r2SCAN+SOC predicts that B20 rhodium germanide (remark: doubtful) has a density of states N(E) averaged over approximately EF ± 0.4 eV of 0.274 states/eV per atom.